formula; system; theory; remark; IR intensity gain per cell, expressed as a single line of equal peak height [km/mol]
α-cristobalite SiO2(101) with 4.9 single silanols per nm²; gain peak (mostly the O-H stretch of weakly hydrogen-bonded OH bonded to Si) in the infrared difference spectrum (after less before, reacting groups only, field normal to the surface, 20 cm-1 line width) of the step O-HfCl3* + H2Se → O-HfCl2(SeH)* + HCl (earlier: HfCl4 binds at O-H and loses Cl as HCl), 1.6 nm² cell; r2SCAN+rVV10; "not checked against measurements; the product may have lower forms"; 220
clean Si(111)-2×2 with adatoms; gain peak (mostly the Si-H stretch of SiH bonded to three Si) in the infrared difference spectrum (after less before, reacting groups only, field normal to the surface, 20 cm-1 line width) of the step AsH3(g) → AsH2* + H* (at an adatom and the nearest rest atom (bare Si and bare Si)), 1.5 nm² supercell; r2SCAN+rVV10; "not checked against measurements; the product may have lower forms"; 7.6